- Ca2Mn2As2N [I4/mmm]: r2SCAN mean Bader charge (Ca) 1.40 e, mean Bader charge (Mn) 1.12 e, mean Bader charge (As) -1.67 e, mean Bader charge (N) -1.68 e